[LDA] H2ILa in P-3m1 (remark: doubtful: it includes the strain energy of another functional's geometry): formation energy = -1.19 eV/atom
[r2SCAN] InTi5 in Cmmm: formation energy = -0.11 eV/atom
[PET-OMAD-S (machine-learned potential)] TiTa2NbC4 in P4mm: formation energy = -0.77 eV/atom
[LDA] B4Co4La in P42/n (remark: doubtful: it includes the strain energy of another functional's geometry): formation energy = -0.52 eV/atom
[SOGGA11] Ru5NiPt2 in C2/m (remark: doubtful: it includes the strain energy of another functional's geometry): formation energy = 0.09 eV/atom
[HSE06] Ta3Mo3C5N in P2: formation energy = -0.35 eV/atom
[PET-OMat-S (machine-learned potential)] RuRhCo2Ni in Cm: formation energy = 0.10 eV/atom
[PET-OMat-S (machine-learned potential)] Sb4Ta5 in I4/m: formation energy = -0.13 eV/atom
[PET-OMAD-S (machine-learned potential)] Ag2Li3Lu in C2/m: formation energy = -0.11 eV/atom
[PET-OMat-S (machine-learned potential)] Ca6S3SeTe2 in C2: formation energy = -1.92 eV/atom
[r2SCAN] Ag2As3Ge4P3 in P1: formation energy = 0.02 eV/atom
[MACE-MPA-0 (machine-learned potential)] Ir4Rh3 in I4/mmm: formation energy = -0.01 eV/atom
[MACE-MPA-0 (machine-learned potential)] Pb4SSe2SnTe2 in Amm2: formation energy = -0.45 eV/atom
[PET-MAD-S 1.6 (machine-learned potential)] Cu2In4Sr3 in C2/m: formation energy = -0.39 eV/atom
[r2SCAN] Al4PtRu in R-3m: formation energy = -0.66 eV/atom
[WC] Ag8Cu in C2/m: formation energy = 0.04 eV/atom
[r2SCAN] CuPt2Sc4Zn in R-3m: formation energy = -0.88 eV/atom
[HSE06] Mg2Ir2Si in P4/mbm (remark: doubtful: it includes the strain energy of another functional's geometry): formation energy = -0.66 eV/atom
[r²SCAN+rVV10] Sc6Se5 in C2/m (remark: doubtful: it includes the strain energy of another functional's geometry): formation energy = -1.64 eV/atom
[PBEsol] CoGaMo4S3Se5 in Cm: formation energy = -0.54 eV/atom
[r2SCAN] Sc2Co3Pt in R-3m (remark: doubtful: it includes the strain energy of another functional's geometry): formation energy = -0.57 eV/atom
[PBEsol] Ca3NZn in Pm-3m: formation energy = -0.54 eV/atom
[HSE06] Ti6CrMnIr4 in Amm2: formation energy = -0.72 eV/atom
[HSE06] VPd2Au2 in I4/mmm (remark: doubtful: it includes the strain energy of another functional's geometry): formation energy = -0.18 eV/atom